Formula & Symmetry & Functional & Nearest-neighbour H–C distance [Å] & Nearest-neighbour Si–O distance [Å] & Nearest-neighbour O–Te distance [Å] & Nearest-neighbour Te–F distance [Å] \\
\hline
C$_3$H$_9$F$_5$OSiTe & P2$_1$/c, No. 14 & r2SCAN+rVV10 & 1.09 & 1.72 & 1.84 & 1.85 \\